Crystal, Symmetry, System, Theory, Average volume per atom [A^3/atom]
Co3RuSi4, R3, -1% biaxial strain in the (0001) plane, MACE-MPA-0 (machine-learned potential), 11.3
BiCoO2S, Pmm2, at 1.5 GPa, optB88-vdW, 14.8